Calculated properties

Ag (Fm-3m), Cl migration by the interstitial mechanism; r2SCAN+rVV10 + harmonic transition-state theory on rescaled r2SCAN geometries and vibrations (remark: not checked against measurements; most of the impurity would be trapped at vacancies, so a measured diffusivity would be lower); log10 of the diffusivity in m²/s (100 °C) -10.5; log10 of the diffusivity in m²/s (400 °C) -8.7; log10 of the diffusivity in m²/s (800 °C) -7.8; activation energy of diffusion (Arrhenius slope at 400 °C) 0.30 eV; log10 of the diffusion prefactor D0 in m²/s (400 °C) -6.4
tetragonal Ti$_2$N (#136), Br$_\text{i}$ diffusion, parallel to [001], where diffusion is fastest; RPBE + harmonic transition-state theory on rescaled r2SCAN geometries and vibrations (remark: not checked against measurements; the small cell strains the saddle, raising its energy; one saddle of the network is mostly a move of host atoms, with an assumed prefactor; rough, as the barrier is comparable to kT); log10 of the diffusivity in m²/s (100 °C) -8.7; log10 of the diffusivity in m²/s (400 °C) -8.2; log10 of the diffusivity in m²/s (800 °C) -7.9; activation energy of diffusion (Arrhenius slope at 400 °C) 0.09 eV; log10 of the diffusion prefactor D0 in m²/s (400 °C) -7.5
WC (P-6m2), N migration by the interstitial mechanism, at rest N takes a site of C and pushes that atom out, in the fastest direction, nearly isotropic; r2SCAN + harmonic transition-state theory (remark: not checked against measurements; a lower path may have been missed; most of the impurity would be trapped at vacancies, so a measured diffusivity would be lower); log10 of the diffusivity in m²/s (100 °C) -39.3; log10 of the diffusivity in m²/s (400 °C) -24.2; log10 of the diffusivity in m²/s (800 °C) -17.2; activation energy of diffusion (Arrhenius slope at 400 °C) 2.51 eV; log10 of the diffusion prefactor D0 in m²/s (400 °C) -5.4
trigonal Al$_3$Ni$_2$ (#164), Ar$_\text{i}$ diffusion, [001] direction, where diffusivity is lowest; PBEsol + harmonic transition-state theory on rescaled r2SCAN geometries and vibrations (remark: not checked against measurements; one saddle of the network is mostly a move of host atoms, with an assumed prefactor; most of the impurity would be trapped at vacancies, so a measured diffusivity would be lower; reaching this path from the most stable site may cost more); log10 of the diffusivity in m²/s (100 °C) -47.5; log10 of the diffusivity in m²/s (400 °C) -28.7; log10 of the diffusivity in m²/s (800 °C) -20.1; activation energy of diffusion (Arrhenius slope at 400 °C) 3.11 eV; log10 of the diffusion prefactor D0 in m²/s (400 °C) -5.4
cubic Ta (#229), S$_\text{i}$ diffusion; PBEsol + harmonic transition-state theory on rescaled r2SCAN geometries and vibrations (remark: not checked against measurements); log10 of the diffusivity in m²/s (100 °C) -23.0; log10 of the diffusivity in m²/s (400 °C) -15.7; log10 of the diffusivity in m²/s (800 °C) -12.4; activation energy of diffusion (Arrhenius slope at 400 °C) 1.21 eV; log10 of the diffusion prefactor D0 in m²/s (400 °C) -6.7
CoSi (P213), He migration by the interstitial mechanism; r2SCAN+rVV10 + harmonic transition-state theory on rescaled r2SCAN geometries and vibrations (remark: not checked against measurements; most of the impurity would be trapped at vacancies, so a measured diffusivity would be lower); log10 of the diffusivity in m²/s (100 °C) -10.9; log10 of the diffusivity in m²/s (400 °C) -9.2; log10 of the diffusivity in m²/s (800 °C) -8.5; activation energy of diffusion (Arrhenius slope at 400 °C) 0.27 eV; log10 of the diffusion prefactor D0 in m²/s (400 °C) -7.2
orthorhombic IrSi (#62), F$_\text{i}$ diffusion, ground state F_Si with the Si atom pushed out, slow axis [001]; RPBE + harmonic transition-state theory on rescaled r2SCAN geometries and vibrations (remark: not checked against measurements; the barrier along one axis is at rougher settings; one hop wasn't confirmed by a DFT saddle, so a barrier may be higher; most of the impurity would be trapped at vacancies, so a measured diffusivity would be lower); log10 of the diffusivity in m²/s (100 °C) -21.8; log10 of the diffusivity in m²/s (400 °C) -14.8; log10 of the diffusivity in m²/s (800 °C) -11.6; activation energy of diffusion (Arrhenius slope at 400 °C) 1.17 eV; log10 of the diffusion prefactor D0 in m²/s (400 °C) -6.1
hexagonal AlV$_2$C (#194), O$_\text{i}$ diffusion, [001] direction, where diffusivity is lowest; PBEsol + harmonic transition-state theory on rescaled r2SCAN geometries and vibrations (remark: not checked against measurements; one saddle of the network is mostly a move of host atoms, with an assumed prefactor); log10 of the diffusivity in m²/s (100 °C) -78.6; log10 of the diffusivity in m²/s (400 °C) -45.9; log10 of the diffusivity in m²/s (800 °C) -30.8; activation energy of diffusion (Arrhenius slope at 400 °C) 5.44 eV; log10 of the diffusion prefactor D0 in m²/s (400 °C) -5.2
PtAl2 (Fm-3m), O migration by the interstitial mechanism; r2SCAN+rVV10 + harmonic transition-state theory on rescaled r2SCAN geometries and vibrations (remark: not checked against measurements; the lowest interstitial has a host atom off its site, which may take a high barrier to reach; in the undisturbed crystal it would dissolve less, bind to vacancies more strongly and perhaps move faster; reaching this path from the most stable site may cost more); log10 of the diffusivity in m²/s (100 °C) -19.9; log10 of the diffusivity in m²/s (400 °C) -14.5; log10 of the diffusivity in m²/s (800 °C) -11.9; activation energy of diffusion (Arrhenius slope at 400 °C) 0.91 eV; log10 of the diffusion prefactor D0 in m²/s (400 °C) -7.7
cubic AlCo (#221), Ar$_\text{i}$ diffusion; RPBE + harmonic transition-state theory on rescaled r2SCAN geometries and vibrations (remark: not checked against measurements; run without spin, though r2SCAN would give the crystal moments; the small cell strains the interstitial, raising its energy; the small cell strains the saddle, raising its energy; most of the impurity would be trapped at vacancies, so a measured diffusivity would be lower); log10 of the diffusivity in m²/s (100 °C) -10.4; log10 of the diffusivity in m²/s (400 °C) -8.9; log10 of the diffusivity in m²/s (800 °C) -8.2; activation energy of diffusion (Arrhenius slope at 400 °C) 0.25 eV; log10 of the diffusion prefactor D0 in m²/s (400 °C) -7.1
Mo3Al (Pm-3n), Ar migration by the interstitial mechanism; PBEsol + harmonic transition-state theory on rescaled r2SCAN geometries and vibrations (remark: not checked against measurements; most of the impurity would be trapped at vacancies, so a measured diffusivity would be lower); log10 of the diffusivity in m²/s (100 °C) -12.7; log10 of the diffusivity in m²/s (400 °C) -10.1; log10 of the diffusivity in m²/s (800 °C) -8.9; activation energy of diffusion (Arrhenius slope at 400 °C) 0.43 eV; log10 of the diffusion prefactor D0 in m²/s (400 °C) -6.8
cubic AlIr (#221), He$_\text{i}$ diffusion; PBEsol + harmonic transition-state theory on rescaled r2SCAN geometries and vibrations (remark: not checked against measurements; the real crystal is probably full of vacancies, unlike this ideal one; most of the impurity would be trapped at vacancies, so a measured diffusivity would be lower); log10 of the diffusivity in m²/s (100 °C) -17.5; log10 of the diffusivity in m²/s (400 °C) -12.4; log10 of the diffusivity in m²/s (800 °C) -10.0; activation energy of diffusion (Arrhenius slope at 400 °C) 0.85 eV; log10 of the diffusion prefactor D0 in m²/s (400 °C) -6.0
orthorhombic NiSi (#62), I$_\text{i}$ diffusion, parallel to [010], the direction of highest diffusivity, at equilibrium I replaces one Si and pushes it off its site; RPBE + harmonic transition-state theory on rescaled r2SCAN geometries and vibrations (remark: not checked against measurements; the lowest interstitial has a host atom off its site, which may take a high barrier to reach; the small cell strains the interstitial, raising its energy; the small cell strains the saddle, raising its energy; one saddle of the network is mostly a move of host atoms, with an assumed prefactor; most of the impurity would be trapped at vacancies, so a measured diffusivity would be lower); log10 of the diffusivity in m²/s (100 °C) -32.1; log10 of the diffusivity in m²/s (400 °C) -20.9; log10 of the diffusivity in m²/s (800 °C) -15.7; activation energy of diffusion (Arrhenius slope at 400 °C) 1.86 eV; log10 of the diffusion prefactor D0 in m²/s (400 °C) -6.9
hexagonal Hf (#194), C$_\text{i}$ diffusion, along the axis of minimum mobility, little anisotropy; r2SCAN+rVV10 + harmonic transition-state theory on rescaled r2SCAN geometries and vibrations (remark: the same calculation in r2SCAN missed its lab check on diffusivities); log10 of the diffusivity in m²/s (100 °C) -45.0; log10 of the diffusivity in m²/s (400 °C) -27.5; log10 of the diffusivity in m²/s (800 °C) -19.4; activation energy of diffusion (Arrhenius slope at 400 °C) 2.91 eV; log10 of the diffusion prefactor D0 in m²/s (400 °C) -5.8
NbB2 (P6/mmm), F migration by the interstitial mechanism, in the fastest direction, within the (001) plane; r2SCAN+rVV10 + harmonic transition-state theory on rescaled r2SCAN geometries and vibrations (remark: not checked against measurements; the real crystal is probably full of vacancies, unlike this ideal one; most of the impurity would be trapped at vacancies, so a measured diffusivity would be lower); log10 of the diffusivity in m²/s (100 °C) -12.7; log10 of the diffusivity in m²/s (400 °C) -10.1; log10 of the diffusivity in m²/s (800 °C) -8.9; activation energy of diffusion (Arrhenius slope at 400 °C) 0.43 eV; log10 of the diffusion prefactor D0 in m²/s (400 °C) -6.9
cubic Ni$_3$Si (#221), I$_\text{i}$ diffusion, stable configuration: substitutional I on the Si sublattice plus the ejected Si atom; r2SCAN + harmonic transition-state theory (remark: not checked against measurements; the lowest interstitial has a host atom off its site, which may take a high barrier to reach; the whole cell distorts with the interstitial, so it may depend much on the cell's size; the small cell strains the interstitial, raising its energy; the small cell strains the saddle, raising its energy; one saddle of the network is mostly a move of host atoms, with an assumed prefactor; a lower path may have been missed; most of the impurity would be trapped at vacancies, so a measured diffusivity would be lower; reaching this path from the most stable site may cost more); log10 of the diffusivity in m²/s (100 °C) -36.1; log10 of the diffusivity in m²/s (400 °C) -23.6; log10 of the diffusivity in m²/s (800 °C) -17.8; activation energy of diffusion (Arrhenius slope at 400 °C) 2.07 eV; log10 of the diffusion prefactor D0 in m²/s (400 °C) -8.1
trigonal Nb$_2$N (#162), O$_\text{i}$ diffusion, [001] direction, where diffusivity is lowest; RPBE + harmonic transition-state theory on rescaled r2SCAN geometries and vibrations (remark: not checked against measurements); log10 of the diffusivity in m²/s (100 °C) -39.2; log10 of the diffusivity in m²/s (400 °C) -24.4; log10 of the diffusivity in m²/s (800 °C) -17.5; activation energy of diffusion (Arrhenius slope at 400 °C) 2.46 eV; log10 of the diffusion prefactor D0 in m²/s (400 °C) -5.9
V2N (P-31m), F migration by the interstitial mechanism, in the fastest direction, within the (001) plane; r2SCAN+rVV10 + harmonic transition-state theory on rescaled r2SCAN geometries and vibrations (remark: not checked against measurements; reaching this path from the most stable site may cost more); log10 of the diffusivity in m²/s (100 °C) -16.7; log10 of the diffusivity in m²/s (400 °C) -12.2; log10 of the diffusivity in m²/s (800 °C) -10.1; activation energy of diffusion (Arrhenius slope at 400 °C) 0.75 eV; log10 of the diffusion prefactor D0 in m²/s (400 °C) -6.6
hexagonal AlTa$_2$C (#194), N$_\text{i}$ diffusion, [001] direction, where diffusivity is lowest; RPBE + harmonic transition-state theory on rescaled r2SCAN geometries and vibrations (remark: not checked against measurements; one saddle of the network is mostly a move of host atoms, with an assumed prefactor); log10 of the diffusivity in m²/s (100 °C) -86.2; log10 of the diffusivity in m²/s (400 °C) -50.0; log10 of the diffusivity in m²/s (800 °C) -33.3; activation energy of diffusion (Arrhenius slope at 400 °C) 6.00 eV; log10 of the diffusion prefactor D0 in m²/s (400 °C) -5.1
hexagonal MoC (#187), F$_\text{i}$ diffusion, via kick-out of C by F, along the slowest diffusion direction, in the (001) plane; r2SCAN + harmonic transition-state theory (remark: not checked against measurements; most of the impurity would be trapped at vacancies, so a measured diffusivity would be lower); log10 of the diffusivity in m²/s (100 °C) -42.1; log10 of the diffusivity in m²/s (400 °C) -26.3; log10 of the diffusivity in m²/s (800 °C) -19.0; activation energy of diffusion (Arrhenius slope at 400 °C) 2.61 eV; log10 of the diffusion prefactor D0 in m²/s (400 °C) -6.7
TaN (P-62m), B migration by the interstitial mechanism, at rest B takes a site of N and pushes that atom out, in the slowest direction, within the (001) plane; RPBE + harmonic transition-state theory on rescaled r2SCAN geometries and vibrations (remark: not checked against measurements; one saddle of the network is mostly a move of host atoms, with an assumed prefactor; most of the impurity would be trapped at vacancies, so a measured diffusivity would be lower); log10 of the diffusivity in m²/s (100 °C) -49.4; log10 of the diffusivity in m²/s (400 °C) -30.4; log10 of the diffusivity in m²/s (800 °C) -21.7; activation energy of diffusion (Arrhenius slope at 400 °C) 3.14 eV; log10 of the diffusion prefactor D0 in m²/s (400 °C) -6.9
orthorhombic Ni$_2$Si (#62), Cl$_\text{i}$ diffusion, parallel to [010], where diffusion is fastest; r2SCAN + harmonic transition-state theory (remark: not checked against measurements; the small cell strains the interstitial, raising its energy; the small cell strains the saddle, raising its energy; an unconverged hop may be higher; most of the impurity would be trapped at vacancies, so a measured diffusivity would be lower); log10 of the diffusivity in m²/s (100 °C) -14.8; log10 of the diffusivity in m²/s (400 °C) -11.0; log10 of the diffusivity in m²/s (800 °C) -9.3; activation energy of diffusion (Arrhenius slope at 400 °C) 0.63 eV; log10 of the diffusion prefactor D0 in m²/s (400 °C) -6.3
tetragonal Al$_3$Nb (#139), N$_\text{i}$ diffusion, along the fastest diffusion direction, in the (001) plane; r2SCAN+rVV10 + harmonic transition-state theory on rescaled r2SCAN geometries and vibrations (remark: not checked against measurements); log10 of the diffusivity in m²/s (100 °C) -22.8; log10 of the diffusivity in m²/s (400 °C) -15.3; log10 of the diffusivity in m²/s (800 °C) -11.8; activation energy of diffusion (Arrhenius slope at 400 °C) 1.25 eV; log10 of the diffusion prefactor D0 in m²/s (400 °C) -5.9
orthorhombic ZrSi$_2$ (#63), B$_\text{i}$ diffusion, ground state B_Si with the Si atom pushed out, slow axis [010]; PBEsol + harmonic transition-state theory on rescaled r2SCAN geometries and vibrations (remark: not checked against measurements; one saddle of the network is mostly a move of host atoms, with an assumed prefactor; an unconverged hop may be higher; most of the impurity would be trapped at vacancies, so a measured diffusivity would be lower); log10 of the diffusivity in m²/s (100 °C) -23.4; log10 of the diffusivity in m²/s (400 °C) -15.7; log10 of the diffusivity in m²/s (800 °C) -12.1; activation energy of diffusion (Arrhenius slope at 400 °C) 1.28 eV; log10 of the diffusion prefactor D0 in m²/s (400 °C) -6.1